an O dangling bond (backed by one Si) near the interface of SiO2 on the polar faces of 4H-SiC, 3.3 Å into the amorphous SiO2 from interface 1, the Si face, (0001), of 4H-SiC against SiO2, total charge +1, reaction: among the atoms of O-H + H on an anion, a step that breaks Si-C, O-H and O-H and forms C-H and O-H | hybrid DFT (HSE06) (remark: one path at one site in one model; a more direct path may be much lower; an end point may not be fully relaxed; more than one step, with one saddle converged; this method missed its lab check) | energy of the transition state relative to the neutral dangling bond alone, H2 in the gas phase and a hole at the valence-band edge of 4H-SiC -3.04 eV